First-principles data

one Pb atom on a free-standing 1H-NbS2 monolayer with a top-bottom S vacancy pair at the closest possible separation, at the site where it adsorbs | rev-vdW-DF2 | Bader charge of Pb: 0.62 e | Hirshfeld moment of Pb: 0.00 μB | net spin moment: 0.0 μB | shortest Pb-S distance: 2.92 Å | shortest Pb-Nb distance: 3.11 Å